First-principles data

[derived from the RPA on formation and cohesion (on PBEsol's orbitals)] half-Heusler MgNiSb (F-43m, cubic): formation energy per magnesium atom in the random phase approximation = -1.34 eV